Simulation summary

Q: What does DFT-r2SCAN give for cubic ScCl2 (scandium(II) chloride) (Fm-3m)?
A: The average volume per atom is 21.4 Å^3/atom.

Task: estimate the DFT-PBEsol result for rhombohedral GeBiSbTe4 (R3m) (+2% biaxial strain in (0001), no Poisson relaxation) (remark: doubtful).
Answer: N(E) within ~0.2 eV of E_F 0.194 states/eV per atom

Q: What does HSEsol give for orthorhombic NaLaTi2O6 (sodium lanthanum titanate) (Amm2) (keeping the NaLaHf2O6 lattice)?
A: The calculated bandgap is 3.79 eV.

Task: estimate the DFT-PBE result for rhombohedral MgAg4Sb2 (R-3m).
Answer: average volume per atom 21.3 Å^3/atom

Task: estimate the HSE06@PBE result for Al2PAs (Cm).
Answer: calculated minimum vertical band gap 2.517 eV

Task: estimate the DFT-PBE result for orthorhombic ScGa2AlN4 (Cmmm).
Answer: calculated minimum vertical band gap 0.576 eV

Q: What does PET-OMAD-S (machine-learned potential) give for rhombohedral MgZnO2 (R-3m) (+2% [1-100] uniaxial strain) (remark: without LO-TO splitting)?
A: The highest optical phonon frequency at Γ is 527 cm⁻¹.

Task: estimate the DFT-PBEsol result for GeF2 (Pnma) (remark: without LO-TO splitting).
Answer: highest optical phonon frequency at Γ 510 cm⁻¹

Task: estimate the DFT-PBE result for tetragonal Zr2GeSiO8 (I-4) (under biaxial strain of -1.5% in the (110) plane).
Answer: strain energy per atom 5.448 meV/atom and avg. in-plane stress (+ = tension) -5.287 GPa

Task: estimate the rigid-ion Morse (force field) result for orthorhombic ZrGe2SiO8 (Cmm2).
Answer: average volume per atom 10.0 Å^3/atom

Task: estimate the DFT-PBE result for tetragonal InAlN2 (P4/mmm).
Answer: Hill-averaged shear modulus G_H 127.2 GPa, Hill-averaged Young's modulus 312.7 GPa, elastic modulus C11 392.4 GPa, elastic modulus C12 47.84 GPa and elastic modulus C13 136.4 GPa

Task: estimate the DFT-PBEsol result for rhombohedral Al4PAs3 (R3m).
Answer: static ε_r 11.3